r2SCAN+SOC predicts that TiTaIr$_2$ (Pm, #6) has a formation energy of -0.78 eV/atom.